crystal & space group & system & theory & remark & result \\
\hline
Ti:ZrO$_2$ in the antipolar Pbca phase, 6.25 cation% Ti & - & Zr$_{30}$Ti$_2$O$_{64}$ SQS supercell, one configuration, matched to the polar phase's (111) plane at -1% biaxial strain, own lowest-energy orientation & r²SCAN+rVV10 & - & crystal volume per cation-sublattice site 33.04 Å^3; (σ$_{xx}$ + σ$_{yy}$)/2 with z along the plane normal, tensile positive -2.6 GPa \\
molybdenum (100) surface, bare before adsorption, with 2.5 × 10¹⁴ Cl atoms/cm² adsorbed & - & 0.79 nm^2 surface supercell & RPBE//r²SCAN+rVV10 & r2SCAN+rVV10 missed its lab check on level shifts; r2SCAN+rVV10's magnetism here may be an artefact & work function 4.41 eV; work function shift with respect to the unmodified surface 0.51 eV \\
anatase TiO$_2$:Sc,Ta (1 Sc and 1 Ta at Ti sites, 8-formula-unit cell) & - & most stable of the configurations tested, unstressed P-42m structure, axes as in ideal anatase with a ≤ b & PBEsol on r²SCAN+rVV10 geometries & not checked against measurements & mean Z*$_{aa}$(Ti) 6.60 e; avg. Ti Born effective charge (BEC, bb component) 6.60 e; mean Born effective charge Z*$_{cc}$ of Ti 5.42 e; mean Z*$_{aa}$(Sc) 4.39 e; avg. Sc Born effective charge (BEC, bb component) 4.39 e; mean Born effective charge Z*$_{cc}$ of Sc 4.42 e \\
6-cation-layer brookite TiO$_2$(100) slab in vacuum & - & Miller indices based on a 9.2 × 5.4 × 5.1 Å unit cell, replacement of 3 O with 2 N, 1 such per 28 Å² cell on each surface & r²SCAN+rVV10 & not checked against measurements; rough & singlet-to-triplet excitation energy 2.9 eV \\
SiH$_4$ adsorbed on the Si-terminated (10-11) surface of hexagonal MoSi$_2$ & - & - & r²SCAN+rVV10//rev-vdW-DF2 & the same calculation in rev-vdW-DF2 missed its lab check & adsorption energy E$_{ads}$ (negative = bound) -0.23 eV \\
bare tungsten(110) versus amorphous SiO$_2$, OH coverage 4.1 nm⁻² & - & initial uptake of tetraisopropoxohafnium after the inhibitor (dimethylamino)trimethylsilane (100 Pa; a full layer wherever it stays), precursor pressure of 10 Pa & transition-state theory on optB88-vdW//r²SCAN+rVV10 (no better than guessing on published processes) & r2SCAN+rVV10 missed its lab check on sticking probabilities; first steps on ideal surfaces, not a film's selectivity; one patch of a glass that a learned potential made; the slab has a lower form; this approach missed its lab check on selectivity; uptake on SiO2 may be too high; uptake on W(110) may be too high & log10 of the relative uptake rate on W(110) versus SiO$_2$ at 150 °C -0.4; log10 of the relative uptake rate on W(110) versus SiO$_2$ at 250 °C -0.3 \\
the gas-phase reaction Rh(CO)3 → Rh(CO)2 + CO & - & - & a collision-limit estimate on CCSD(T)//PBE0-D3(BJ) & not checked against measurements & log10 k$_∞$ (s⁻¹), upper bound, 200 °C 3.1; log10 k$_∞$ (s⁻¹), upper bound, 300 °C 5.6; log10 k$_∞$ (s⁻¹), upper bound, 400 °C 7.4 \\
non-crystalline In-Zn oxide of metal composition In:Zn = 1:2 & - & Zn atom (bonded to 4 O; 3.13 Å from the defect) at interstitial H (charge -1; as H on metal; nearest metals Zn at 1.7 Å, Zn at 1.8 Å, In at 2.1 Å, Zn at 3.1 Å and Zn at 3.7 Å) & HSE06 on r²SCAN geometries & such values missed their lab check; a learned potential made the glass; usually not the lowest form at this charge & C_Q (e²qQ/h) of ⁶⁷Zn 29.8 MHz \\
third transition state of the Si-Ge cleavage reaction in the aqueous etching of SiGe by NH$_3$ (modeled with the Si(GeH$_3$)(OH)$_2$-GeH$_3$ cluster) & - & 3 further explicit waters, etchant at 1 mol/L, associative path; at this point: H transfer & B3LYP-D4/C-PCM & - & d(Si–Ge) for the bond to the leaving group 4.123 Å; magnitude of the imaginary wavenumber 1189 cm^-1 \\
NH$_2$/NH-terminated amorphous Si$_3$N$_4$ (4.3 NH$_2$/nm², 4.3 NH/nm²) & - & reaction Ru(tmm)(CO)3 → Ru(tmm)(CO)2* + CO (Ru(tmm)(CO)3 = tricarbonyl(trimethylenemethane)ruthenium) at a full inhibitor layer of CF3COOH (bound by CF3COOH + NH2* → C2O2F3* + NH3; 3.4 per nm²), less one molecule per cell,, simulation cell cross-section 1.16 nm² & ωB97M-V//r²SCAN+rVV10 & not checked against measurements; an unconfirmed saddle; its edge-sharing tetrahedra may be unusually reactive; one patch of a glass that a learned potential made; the slab has a lower form & E$_{TS}$ relative to the separated reactants 0.91 eV; E$_{TS}$ − E$_{IS}$, with the adsorbed state as initial state (IS) 1.69 eV; change in transition-state energy on inhibition, inhibited minus uninhibited, most favourable site on each surface 0.06 eV \\
the gas-phase dissociative ionization e⁻ + BCl(NEtMe) → BCl + NEtMe⁺ (rearranged) + 2 e⁻ & - & - & B2GP-PLYP-D3(BJ)//ωB97X-D3(BJ) & not checked against measurements & thermochemical onset at 0 K 8.93 eV \\
amorphous HfO$_2$ surface bearing 6.7 OH groups per nm² & - & reaction O-H* + SnCl4 → O-SnCl3* + HCl, simulation cell cross-section 1.19 nm² & HSE06-D3(BJ)//r²SCAN+rVV10 & r2SCAN+rVV10 missed its lab check on barriers; a lower path may exist; one patch of a glass that a learned potential made; the saddle may be that of another motion & E$_{TS}$ − E$_{IS}$, with the adsorbed state as initial state (IS) 1.55 eV; E$_{TS}$ relative to the separated reactants -0.73 eV \\
amorphous mixed oxide of indium, gallium and zinc in the atomic proportions 2:1:2 & - & Zn atom (bonded to 4 O; 3.88 Å from the defect) at an O vacancy (charge 0; the missing O was bonded to 3 In and 1 Ga; nearest metals Ga at 1.6 Å, In at 1.9 Å, In at 2.4 Å, In at 2.4 Å and Ga at 3.5 Å) & DFT-r2SCAN & such values missed their lab check; a learned potential made the glass & C_Q (e²qQ/h) of ⁶⁷Zn 18.2 MHz; electric-field-gradient (EFG) asymmetry η 0.86 \\
Al2O3 & R-3c & corundum-type structure, in shear on (01-12) along [01-1-1], other stresses relaxed & DFT-r2SCAN & - & Cauchy shear stress at 1.4% shear strain 2.68 GPa; Cauchy shear stress at 3.5% shear strain 6.67 GPa; Cauchy shear stress at 7% shear strain 13.1 GPa; Cauchy shear stress at 10.5% shear strain 19.3 GPa; Cauchy shear stress at 14% shear strain 25.1 GPa; Cauchy shear stress at 17.5% shear strain 30.5 GPa \\
bare Cu(111) & - & reaction Hf(NMe2)4 → Hf(NMe2)3* + NMe2* (Hf(NMe2)4 = tetrakis(dimethylamido)hafnium) at a full inhibitor layer of butylamine (bound by BuNH2 → C4H10N* + ½ H2; 6.1 per nm²), less one molecule per cell,, 1.48 nm² cell, gas at 10 Pa & transition-state theory on optB88-vdW//r²SCAN+rVV10 & not checked against measurements; a surface atom is drawn up, over an unknown barrier; from a constrained structure, not a true saddle; the final products' energy is unknown; the inhibitors move aside, over an unknown barrier; with estimated vibrations & base-10 logarithm of the per-site net rate in s⁻¹ at 150 °C, assuming no competing reactions -39.5; base-10 logarithm of the per-site net rate in s⁻¹ at 250 °C, assuming no competing reactions -33.0; base-10 logarithm of the per-site net rate in s⁻¹ at 350 °C, assuming no competing reactions -28.5 \\
clean Si(001) 2×1 surface terminated by two atomic layers of Ge & - & reaction Si2H6(g) → Si2H5* + H* (dissociative adsorption) at the two atoms of one dimer (bare Ge and bare Ge), periodic surface cell, 2.36 nm² & transition-state theory on HSE06-D3(BJ)//r²SCAN+rVV10 & r2SCAN+rVV10 missed its lab check on barriers & base-10 logarithm of the rate constant (s⁻¹) at 800 °C, with the adsorbed state as the initial state 9.3; base-10 logarithm of the rate constant (s⁻¹) at 1000 °C, with the adsorbed state as the initial state 9.8 \\